Task: estimate the HSE06 result for W incorporated on the Nb sublattice (W_Nb) in Nb₂Ru₆B in Fm3̄m, No. 225 (sublattice concentration 1/8).
Answer: substitution energy 1.01 eV